GGA-PBEsol gives the densely packed step exposing a triangular microfacet (step B) on the (111) facet of nickel disilicide (fluorite structure, unreconstructed, terrace ending in a whole Si-Ni-Si layer, one layer high, from the vicinal (331) surface with terraces 7.7 Å wide, second lowest-energy edge termination in PBEsol at midway chemical potentials, whose least coordinated atom is Ni with 4 neighbours, with 1 fewer Si atom per period than the crystal and its terraces would have) (remark: the same calculation in r2SCAN+rVV10 missed its lab check) a step formation energy per period at chemical potentials midway between the elemental limits of 852 meV, a step formation energy β per unit length (chemical potentials halfway between the elemental limits) of 223.5 meV/Å, a step energy per repeat unit under Ni-rich conditions (Δμ_Ni = 0 relative to elemental Ni) of 514 meV and a step energy per repeat unit under Si-rich conditions (Δμ_Si = 0 relative to elemental Si) of 1190 meV.
GGA-PBEsol predicts that the {100}-microfaceted close-packed step (A step) on the (111) surface of cobalt disilicide (fluorite phase, monolayer step from vicinal (223), unreconstructed 15.2 Å terraces topped by an intact Si-Co-Si triple layer, PBEsol-preferred edge termination at the middle of the chemical potential range, its most undercoordinated atom Si with 5 neighbors, 1 extra Si per repeat unit beyond bulk and terraces) (remark: the same calculation in r2SCAN+rVV10 missed its lab check) has a step formation energy per period at chemical potentials midway between the elemental limits of 835 meV, a step formation energy β per unit length (chemical potentials halfway between the elemental limits) of 222.4 meV/Å, a step energy per repeat unit under Co-rich conditions (Δμ_Co = 0 relative to elemental Co) of 1273 meV and a step energy per repeat unit under Si-rich conditions (Δμ_Si = 0 relative to elemental Si) of 398 meV.
RPBE on rescaled PBEsol geometries gives the [010]-oriented step edge on the (100) face of metallic rhodium in #225 (unreconstructed, monatomic step, from vicinal (301), terrace width 5.7 Å) (remark: the same calculation in r2SCAN+rVV10 missed its lab check) an E_step per period along the step of 359 meV and a formation energy per unit length of step edge of 93.2 meV/Å.
GGA-PBEsol predicts that the close-packed B-type step (triangular microfacet) on the N-terminated (111) surface of titanium(III) nitride in #225 (unreconstructed single-layer step, vicinal (331) surface, terrace width 6.0 Å, second most stable edge termination in PBEsol at mid-range chemical potentials, lowest-coordinated atom N (CN 2), 0.33 excess N atoms per period relative to bulk and terraces) (remark: the same calculation in r2SCAN+rVV10 missed its lab check; may include a rearrangement that the flat terrace's cell can't make; the unreconstructed terrace may be unstable against steps) has a step formation energy per period at chemical potentials midway between the elemental limits of 2252 meV, a step formation energy β per unit length (chemical potentials halfway between the elemental limits) of 756.3 meV/Å, a step energy per repeat unit under Ti-rich conditions (Δμ_Ti = 0 relative to elemental Ti) of 2900 meV and a step energy per repeat unit under N-rich conditions (Δμ_N = 0 relative to elemental N) of 1604 meV.
r2SCAN+rVV10 on rescaled PBEsol geometries gives the open step along [1-100] on the (0001) surface of Ru in P63/mmc (unreconstructed, one layer high, from the vicinal (1 1 -2 14) surface with terraces 9.4 Å wide, mean of two alternating steps) (remark: this method missed its lab check) an E_step per period along the step of 1211 meV and a formation energy per unit length of step edge of 258.9 meV/Å.